ordered Li₂S₀.₅Se₀.₅ (101) surface (space group P4/mmm), 10.0 Å film by DFT (LDA) => electron affinity χ 1.54 eV
ordered PbS₀.₆Se₀.₄ (110) surface (space group C2/m), 8.0 Å film by EV93 => electron affinity χ 2.98 eV
AgAlO₂ (110) surface (space group I4̄2d), 10.5 Å film by BLYP => electron affinity χ 4.56 eV
CoPTe (100) surface (space group Pmn2₁), 7.2 Å film by DFT-HSE06 (remark: doubtful) => electron affinity χ 4.57 eV
BiF3 (space group P-3c1), (0001) surface, 7.2 Å film by HLE16 => electron affinity χ 4.59 eV
CaLa₂O₆Zr (112̄0) surface (space group R3̄), 8.9 Å film by HISS+SOC => electron affinity χ 1.35 eV
PtSe₄V, isolated sheet by GAM (remark: doubtful) => electron affinity χ 4.55 eV
AcAt₃, (0001)-cut slab, about 12 Å thick, with Br for the outermost At by DFT-r2SCAN => electron affinity χ 2.79 eV
GaKSe₂ (001) surface (space group C2/c), 16.1 Å film by HISS => electron affinity χ 2.45 eV
ordered CdS₀.₂Se₀.₂Te₀.₆ (112̄0) surface (space group R3m), 4.4 Å film by DFT-HSE06 => electron affinity χ 3.28 eV
GaAl2BP4 (space group P3m1), (11-20) surface, 9.2 Å film by HSE03 => electron affinity χ 3.81 eV
6H-I₂Pb, isolated sheet, 3 layers by DFT (LDA) => electron affinity χ 4.29 eV
Al₃As₅BIn (112̄0) surface (space group R3m), 7.9 Å film by DFT-PBEsol => electron affinity χ 4.24 eV
CaINSr (112̄0) surface (space group R3̄m), 7.7 Å film by DFT-PBEsol => electron affinity χ 2.11 eV
PSYZn, S-site As in a sheet, 1 in 8 by DFT-HSE06 (remark: doubtful) => electron affinity χ 5.65 eV
Ga3BN2P2 (space group P3m1), (11-20) surface, 6.7 Å film by DFT-r2SCAN => electron affinity χ 3.93 eV
O₄Rb₂U (100) surface (space group I4/mmm), 10.8 Å film by DFT-HSE06 => electron affinity χ 1.45 eV
As₂B₄PSb (010) surface (space group Cm), 3.4 Å film by HISS+SOC => electron affinity χ 3.88 eV
Ca₃N₂ (112̄0) surface (space group P3̄m1), 5.8 Å film by DFT-HSE06 => electron affinity χ 2.15 eV
BaCuSb (112̄0) surface (space group P6₃/mmc), 9.1 Å film by N12 => electron affinity χ 2.25 eV
AlCl₆Fr₂Na (110) surface (space group Fm3̄m), 14.6 Å film by DFT-r2SCAN => electron affinity χ 2.40 eV
alpha-AgO₃V (001) surface (space group C2/c), 10.6 Å film by LDA+U => electron affinity χ 5.01 eV
BiCaClS₂ (100) surface (space group C2/m), 13.2 Å film by BEEF-vdW => electron affinity χ 4.34 eV
Ba₂HN (112̄0) surface (space group P3̄m1), 7.7 Å film by SCAN => electron affinity χ 0.91 eV
Cd2HgS3 (space group Cmc21), (010) surface, 7.2 Å film by DFT-r2SCAN => electron affinity χ 4.41 eV
BeP2 (space group P41212), (001) surface, 17.0 Å film by DFT (LDA) => electron affinity χ 4.38 eV
Ac₂Br₂Si (space group P3̄m1), isolated sheet, 3 layers by N12 => electron affinity χ 4.06 eV
KCd2Zn2As3 (space group R-3m), (11-20) surface, 6.3 Å film by DFT-PBEsol => electron affinity χ 3.88 eV
HfPt₄S₄Se₆ (space group Cm), isolated sheet, 2 layers by rVV10 (remark: doubtful) => electron affinity χ 5.11 eV
FrPbSb (110) surface (space group C2/m), 8.6 Å film by DFT-HSE06 => electron affinity χ 2.90 eV
Hg2ZnSTe2 (space group P3m1), (11-20) surface, 6.5 Å film by DFT-HSE06 => electron affinity χ 4.02 eV
Zn2GaPN4 (space group I-4), (100) surface, 8.9 Å film by vdW-DF2 => electron affinity χ 6.01 eV